Computed values

PBEsol on rescaled r2SCAN geometries run on TaN (space group P6̄m2), one O atom captured by the Ta monovacancy, O coordinated by 2 Ta and 4 N, vacancy formation energy included, O from H₂O releasing H₂, removed Ta referenced to elemental Ta (remark: not checked against measurements) finished: solution energy without ZPE correction = 5.45 eV, heat of solution with the ZPE correction calculated in r2SCAN = 5.27 eV
r2SCAN run on WC (space group P-6m2), interstitial Mn (remark: not checked against measurements) finished: dissolution energy of Mn, referenced to bulk Mn = 6.88 eV
PBE0-D3(BJ) on r2SCAN+rVV10 geometries run on organosilicate glass (SiCOH) with 25% of its bridges as Si-CH₂-Si (Si₃₂C₁₆O₄₈H₃₂ model), one Kr atom, guest in the most stable position of one cell, its centre 2.76 Å from the nearest atom of the empty glass, nearest guest–host pair Kr–H at 2.89 Å (remark: not checked against measurements; the glass is a bond-switching model) finished: insertion energy (from the gas phase, negative when bound) = -0.31 eV
r2SCAN+rVV10 run on Si₃N₄ in non-crystalline form, one H2 molecule, guest in the most stable position of one cell, its centre 2.46 Å from the nearest atom of the empty glass, nearest guest–host pair H–N at 2.21 Å (remark: not checked against measurements; a learned potential made the glass; for the intact gas, which may also react with the glass) finished: insertion energy (from the gas phase, negative when bound) = 0.17 eV, solution-energy zero-point correction ΔE_ZPE = 0.14 eV
PBEsol on r2SCAN geometries run on TiSi₂ (space group Fddd), In incorporated on the Si sublattice (In_Si) (remark: not checked against measurements) finished: In impurity formation energy, referenced to bulk In and bulk Si = 1.96 eV
PBEsol on rescaled r2SCAN geometries run on NiSi (space group Pnma), F trapped at a vacancy of Ni, F next to 2 Si, including the vacancy's formation, F taken from HF with release of H2, removed Ni referred to the pure element (remark: not checked against measurements) finished: solution energy without ZPE correction = 3.71 eV, heat of solution with the ZPE correction calculated in r2SCAN = 3.65 eV
r2SCAN run on an extra Bi atom in amorphous Si3N4, charge 0, mean over cells' lowest sites (remark: not checked against measurements; a learned potential made the glass; the guest binds to a flaw of the glass in some cells; charge or spin leaves the guest in some cells) finished: E_sol (ref. bulk Bi) = 3.91 eV, solution energy with a gas-phase Bi atom as reference = 1.63 eV
optB86b-vdW on r2SCAN geometries run on MoN (space group Pnma), Cu interstitial (Cuᵢ) (remark: not checked against measurements; the perfect host can distort, which makes this less sure) finished: dissolution energy of Cu, referenced to bulk Cu = 6.40 eV
RPBE on rescaled r2SCAN geometries run on NbN (space group P6̄m2), one H atom captured by the N monovacancy, 6 Nb and 2 N around the H atom, energy to form the vacancy counted, H₂ gas as the H source, removed N placed in a pure N reservoir (remark: not checked against measurements) finished: solution energy without ZPE correction = 4.07 eV, heat of solution with the ZPE correction calculated in r2SCAN = 4.07 eV
rev-vdW-DF2 on r2SCAN+rVV10 geometries run on a-SiO_x with x = 1.75 (simulation cell: Si₄₀O₇₀), one H2 molecule, guest in the most stable position of one cell, its centre 3.07 Å from the nearest atom of the empty glass, nearest guest–host pair H–O at 2.85 Å (remark: not checked against measurements; the glass is a bond-switching model) finished: insertion energy (from the gas phase, negative when bound) = -0.15 eV
RPBE on r2SCAN geometries run on interstitial Mo in amorphous Ni₅₀Ta₅₀, geometry-optimized from the largest cavities, site average (remark: not checked against measurements; a learned potential made the glass) finished: E_sol (ref. bulk Mo) = 0.80 eV, solution energy at the saddle point of the lowest-barrier hop, relative to bulk Mo = 2.11 eV
DD-PBE0 on r2SCAN geometries run on interstitial Mo in amorphous Zn₂SiO₄, charge state 0, averaged over the lowest-energy site in each cell (remark: not checked against measurements; a learned potential made the glass; charge or spin leaves the guest in some cells; an electronic state is unsure) finished: solution energy with a gas-phase Mo atom as reference = -2.54 eV